According to r2SCAN meta-GGA, Mg₄Co₂O₇ (#36) has a largest spin moment on one atom of 2.790 μB.